Simulation summary

With hybrid DFT (HSE06), we obtain for CdSnPAs (P1) a computed largest spacing between adjacent energy levels near the Fermi level of 0.794 eV and a computed energy gap between occupied and unoccupied states of 0.794 eV.
With vdW-DF2, we obtain for CsRbK2Ca4Sb4 (I4mm) a harmonic mean of the directional hole effective masses of 2.913 m_0 and a RbKCa2Sb2–CsKCa2Sb2 mixing energy (P4mm endmembers as reference) of 0.763 meV/atom.
Calculations on Y4SiPTeSe (P2/m) with hybrid DFT (HSE06) yield an atomic volume of 25 A^3/atom.
With hybrid DFT (HSE06), we obtain for ScTiPd2 (P4/mmm) (remark: doubtful: it includes the strain energy of another functional's geometry) an enthalpy of formation of -0.8 eV/atom.
With optPBE-vdW, we obtain for a (100)-oriented Fr2HgF2Cl2 surface (I4/mmm) (film 9.9 angstroms in thickness) an E_vac − E_CBM of 3.2 eV.
With DFT (r2SCAN), we obtain for vanadium substituting for W (site 2 of 3) in W3ReS2Se6 (Pm) (site fraction 1/6) a mean density of states in a window of roughly ±0.4 eV centred on E_F of 0.272 states/eV per atom.
With DFT (r2SCAN), we obtain for a (100)-oriented La2Ag2O5 surface (C2/m) (film 12.3 angstroms in thickness) a mean density of states in a window of roughly ±0.2 eV centred on E_F of 0.271 states/eV per atom.
With DFT (r2SCAN), we obtain for a (110)-oriented Zr3Se surface (I-4) (film 7.8 angstroms in thickness) a work function of 3.2 eV.
With PET-OMat-S (machine-learned potential), we obtain for Sb substituting for Ge (next to 1 Ge, 4 Hf and 4 Ta) in Hf2Ta3Ge4 (P21/c) (1 in 16) a substitution energy E_sub of 1.4 eV.
With PBEsol+SOC, we obtain for a (100)-oriented Hf2Co2Au surface (P4/mbm) (film 3.5 angstroms in thickness) a mean density of states in a window of roughly ±0.2 eV centred on E_F of 0.952 states/eV per atom, a largest on-site spin moment of 0.762 μB and a maximum absolute m_orb over all atomic sites of 0.072 μB.
Calculations on SnGeSi4 (Pm) with DFT (r2SCAN) yield a lattice parameter a of 6.928 Å, a cell length b of 4.001 Å and a lattice parameter c of 9.857 Å.
With MACE-MPA-0 (machine-learned potential), we obtain for neutral H at an interstitial site in zinc monoxide (P3m1) (O-rich limit, 30-atom supercell) (remark: doubtful) a defect formation enthalpy ΔH_f of 0.8 eV.
With hybrid DFT (HSE06), we obtain for a (11-20)-oriented lanthanum platinum bismuthide surface (P6_3mc) (film 9.4 angstroms in thickness) a computed E_g of 0.6 eV.
With HISS, we obtain for KLaYMnO5 (Imm2) a largest on-site spin moment of 3.425 μB.
Calculations on Rh3In (Pmmn) with DFT (r2SCAN) yield a mean density of states in a window of roughly ±0.2 eV centred on E_F of 0.984 states/eV per atom.
Calculations on a neutral native F interstitial in Rb2MgCdF6 (Fm-3m) (supercell size: 30 atoms, reference: pure elements) with DFT (r2SCAN) yield a defect formation enthalpy ΔH_f of 1.0 eV.